DFT results

formula & symmetry & system & method & remark & result \\
\hline
O-deficient orthorhombic Pca2_1 HfO$_{2}$ with uncompensated vacancies on 1.56% of the O sites & - & (001) film at +2% biaxial strain, Hf32O63 cell, uniform polarization reversal through the tetragonal structure & GGA-PBEsol & not checked against measurements; the tetragonal structure is no minimum here, so the path may pass by others & energy difference between the reversed and initial states at fixed dopant positions 0.0 meV per formula unit; half the switched polarization along c 48.3 μC/cm2 \\
polar orthorhombic (Pca21) Hf0.5Zr0.5O2 with Sr on 6.25% of the cation sites and compensating vacancies on 3.12% of the O sites & - & (111) film at +2% biaxial strain, one quasi-random Hf15Zr15Sr2O62 cell & GGA-PBEsol & not checked against measurements; the polar phase is strongly distorted; the atoms moved further after the cell was relaxed, which leaves some stress & lattice constant a 5.296 Å; unit-cell parameter b 5.085 Å; lattice parameter c 5.139 Å \\
polar dissociation of an isolated CH$_{2}$FCHF$_{2}$ molecule to CH$_{2}$FCF$_{2}$⁺ and H⁻ by electron impact & - & parent molecule: 1,1,2-trifluoroethane & B2GP-PLYP-D3(BJ)//ωB97X-D3(BJ) & not checked against measurements & thermodynamic threshold (T = 0 K) 12.03 eV \\
Al$_{2}$O$_{3}$ (amorphous, 7.2 surface OH per nm²) & - & C atom (bonded to 2 H, N and C) of intact adsorbed HNEtMe, adsorbed at a surface density of 0.90 × 10¹⁴ per cm² & r²SCAN ΔSCF on r²SCAN+rVV10 geometries & not checked against measurements; one small patch, and a learned potential made the glass; the surface is metastable, as it has a lower form & core-level C 1s binding-energy shift (relative to C bonded to 2 H, N and C in gaseous HNEtMe) -0.08 eV; initial-state part of the C 1s shift (relative to C bonded to 2 H, N and C in gaseous HNEtMe) 0.86 eV; final-state (screening) part of the C 1s shift (relative to C bonded to 2 H, N and C in gaseous HNEtMe) -0.94 eV \\
hydrogen transfer from adsorbed Ta(NH)Cl$_{3}$ to the N-terminated ε-TaN(10$\bar{1}$1) surface to form adsorbed TaNCl$_{3}$ & - & - & harmonic transition-state theory on optB88-vdW//rev-vdW-DF2 & the same calculation in rev-vdW-DF2 missed its lab check on barriers & log10 of the forward rate constant in s⁻¹ at 200 °C 6.6; log10 of the forward rate constant in s⁻¹ at 300 °C 7.8; log10 of the forward rate constant in s⁻¹ at 400 °C 8.7; common logarithm of the rate constant of the back reaction in s⁻¹ per site, at 300 °C and unit coverages -2.2 \\
titanium disilicide (TiSi$_{2}$) & Cmcm & free-standing wire, 0.55 nm across and running along [100],, Ti$_{2}$Si$_{4}$ per period, 6 atoms in total & PBEsol on rescaled r²SCAN geometries & - & maximum atomic magnetic moment 0.25 μB; lowest site magnetic moment (largest moment taken as positive) 0.00 μB; summed site magnetic moments Σm_i per 6-atom cell 0.48 μB \\
S substituting for Al at the coincidence interface of Al3Sc(111) with Si-terminated 3C-SiC(111) & - & 1 solute per 1.16 nm², 4:13 surface unit cell match, twist angle 13.9°, SiC strain 4.1% and 4.1% & r²SCAN & this method missed its lab check; an idealized interface, with no sites tried inside the SiC; the conductor would break within itself first; includes a transfer of charge that parted faces wouldn't have & Rice-Wang change in work of separation per solute atom, solute on the SiC fracture surface (negative if embrittling) 0.25 eV; solute-induced change in the work of separation per unit area, with the solute left on the SiC fracture surface 0.03 J/m2 \\
NH$_{2}$ on Mo(110) precovered with 0.5 ML O in threefold hollow sites, (2×1) cell & - & non-dissociative adsorption, θ = 0.89 nm⁻² & RPBE & not checked against measurements & adsorption energy (negative if bound) -2.85 eV \\
gas-phase dissociation BMeF → BF + CH3 & - & - & ωB97M-V//ωB97X-D3(BJ) & not checked against measurements & energy required to break the bond at T = 0 K 2.05 eV \\
SnO2 (P42/mnm) with S on 2.08% of the O sites (1.1×10²¹ cm⁻³) & - & periodic array of neutral dopants, at the undoped r2SCAN lattice, site symmetry m, no spin-orbit coupling & TASK on r²SCAN geometries & not checked against measurements; another form is close in energy, and other methods may prefer it; the valence band edge is ill-defined & calculated in-gap impurity band centroid above the valence band edge 0.36 eV; calculated lower edge of the impurity band (IB) in the bandgap relative to E$_{V}$ 0.33 eV; calculated top of the impurity band in the band gap, measured from the valence band maximum 0.39 eV; electron occupancy of the impurity band in the bandgap 100 %; S character of the in-gap impurity band 46 %; contribution from the neighbours of S to the impurity band in the band gap 3 % \\
zinc-blende Ge$_{0.5}$Si$_{0.5}$ & F$\bar{4}$3m & Ca$_\text{Si}$ center & r²SCAN & - & number of unpaired electrons in the +1 charge state 1; number of unpaired electrons in the 0 charge state 0.0; number of unpaired electrons in the -1 charge state 1; number of unpaired electrons in the -2 charge state 0.0; on-site magnetic moment of Ca in the +1 charge state, integrated over the PAW sphere 0.07 μB; on-site magnetic moment of Ca in the -1 charge state, integrated over the PAW sphere 0.03 μB \\
N at the coincidence interface of Ru(0001) with two sheets of graphene & - & one solute atom per 0.82 nm², matched at 13:16 surface cells, rotated by 13.9°, graphene strained by -1% and -1% & RPBE+D4 & the same calculation in r2SCAN missed its lab check; an idealized interface, with no sites tried inside the graphene & Rice-Wang embrittlement energy per solute atom, signed negative for embrittlers and positive for cohesion enhancers, solute ending up on the Ru fracture surface -0.96 eV \\
amorphous indium gallium oxide with an atomic In:Ga ratio of 1:1 & - & Ga atom (bonded to 4 O; 1.87 Å from the defect) at an O vacancy (charge +2; the missing O was bonded to 1 In and 2 Ga; nearest metals Ga at 1.9 Å, In at 2.5 Å, Ga at 2.7 Å, In at 3.4 Å and Ga at 3.5 Å) & HSE06 on r²SCAN geometries & such values missed their lab check; a learned potential made the glass; includes a lasting rearrangement of the glass & gallium-71 quadrupolar coupling C_Q 16.6 MHz \\
gas-phase abstraction Co(tmeda)Cl2 + H → Co(CH3N(CH2)CH2CH2N(CH3)CH3)Cl2 + H2 & - & tmeda: tetramethylethylenediamine & PBE0-D3(BJ)//ωB97X-D3(BJ) & the same calculation in ωB97M-V missed its lab check on transition metals' reaction enthalpies; spin-contaminated & ΔH$_{rxn}$ at 298 K -67.4 kJ mol⁻¹ \\
the reaction CHCC* → CH* + C2* on Ru(0001) & - & - & RPBE//rev-vdW-DF2 & not checked against measurements & surface reaction energy ΔE, each adsorbate in its own cell -0.18 eV \\
(0001)-oriented β-Si$_{3}$N$_{4}$ covered by OH and NH species at respective areal densities of 6.0 and 6.0 per nm² & - & etch step (*N)2(*NH)Si(OH) + H2O(g) → (*N)2Si(OH)2···*NH2 (H2O adding across the Si-N back bond (to *NH)), 1.50 nm² slab model & transition-state theory on rev-vdW-DF2//r²SCAN+rVV10 & r2SCAN+rVV10 missed its lab check on barriers; the surface is metastable, as it has a lower form & log10(r/s⁻¹) for barrier crossing per vacant site from the gas at 1 Torr and 25 °C -21.6; log10(r/s⁻¹) for barrier crossing per vacant site from the gas at 1 Torr and 250 °C -11.5; log10(r/s⁻¹) for barrier crossing per vacant site from the gas at 1 Torr and 600 °C -6.0; log base 10 of the per-second reaction rate constant of the adsorbed species at 25 °C -19.7; log base 10 of the per-second reaction rate constant of the adsorbed species at 250 °C -5.9; log base 10 of the per-second reaction rate constant of the adsorbed species at 600 °C 1.4 \\